Formula, Space group, Case, Functional, Result
InNi2Cd3O6, C2/m, -, r2SCAN, modulus of elasticity in shear 57 GPa; Young's modulus E 154 GPa
Ni2SrGe, R-3m, "(0001) facet, spin-paired calculation", r2SCAN, E_surf 1.04 J m-2